Simulation summary

compound & symmetry & system & functional & remark & result \\
\hline
HgPm4Se3 & I4/mmm, tetragonal & - & PBEsol & - & ΔE_f -1.56 eV per atom \\
Pb2K2Te3 & Pnma, orthorhombic & (410) surface plane & r²SCAN+rVV10 & - & E_surf 0.35 J m-2 \\
BiPd2Nd5 & I4/mcm, tetragonal & (112) surface plane & r2SCAN & - & workfunction 2.75 eV \\
Cu4TmLi & F-43m, cubic & - & r2SCAN & 4f moments left out & magnetic moment 0.00 Bohr magnetons per atom \\